Simulation summary

- CH3C(CH)(O)O/Ru(10-11): optB88-vdW//rev-vdW-DF2 (remark: the same calculation in rev-vdW-DF2 missed its lab check) reaction energy to form it from the gases CH4, H2O and H2 2.14 eV
- low-cristobalite SiO2 (101) facet terminated by single silanols at 4.9/nm², O atom (in F4HOW; bonded to H and W; donating an H bond to O) of the adsorbed product of the step O-WF5* + H2O → O-WF4(OH)* + HF (earlier: WF6 binds at O-H and loses F as HF), coverage 0.61 per nm²: r2SCAN ΔSCF on r2SCAN+rVV10 geometries (remark: its lab check passed, but had no case like this; the product may have lower forms) EB(O 1s) (adsorbate-free surface E_vac = 0, calibrated to one experimental line) 538.36 eV, O 1s CLS relative to the substrate component 0.39 eV, O 1s initial-state shift vs. the substrate line 1.09 eV, final-state component of the O 1s CLS (referenced to the substrate line) -0.70 eV
- solution-phase reaction HF + Si(OH)3(NH2) → NH3 + SiF(OH)3 (solvent: water), undissociated molecules at 1 mol/L in pure water, no explicit solvent: ωB97M-V/SMD//B3LYP-D4 (remark: checked against only a few measurements; the continuum hydrates HF too weakly) reaction free energy at 25 °C -78.5 kJ/mol, Eel(products) − Eel(reactants) -76.3 kJ/mol
- HfSiO4 in I41/amd, vacancy of O, net spin 1 μB at charge +1 and 0 μB at charge 0: HISS (remark: one charge is never the lowest (negative U); this method missed its lab check) (+1/0) thermodynamic transition level above the valence band edge 3.80 eV, (+1/0) thermodynamic transition level below the conduction band edge 4.41 eV
- Si(100)-(2×1)-H phase with all dimers doubly occupied as H–Si–Si–H, band of the Si-H stretch of SiH bonded to three Si (2 modes per cell) at the reacting site after the step Si-H* + Si(nPr)Cl3 → Si-Si(nPr)Cl2* + HCl, 1.2 nm² cell: GGA-PBEsol (remark: the product may have lower forms) mean bond length ⟨r⟩ of the stretching bonds 1.504 Å
- AlN in P63mc, interstitial Na at the I1 stacking fault on (0001), charge +1: r²SCAN (remark: not checked against measurements) minimum segregation energy over sites in the planar fault, for the side of the polar fault on which the defect has the lower energy, negative if bound to the fault 1.289 eV, dopant segregation energy at the most favorable site near the fault, taken from the side of the polar fault with the lower dopant energy, negative values meaning segregation is favored 0.002 eV
- dissociative (e,2e) reaction of gas-phase MoO yielding Mo⁺ and atomic O: PBE0-D3(BJ)//ωB97X-D3(BJ) (remark: not checked against measurements) reaction threshold energy from thermochemistry at 0 K 12.24 eV
- the reaction TaCl4* → TaCl3* + Cl* on Si-terminated TaSi2(10-12): RPBE//rev-vdW-DF2 (remark: the top lies below the separated reactants or products) activation energy from the adsorbed reactant -0.03 eV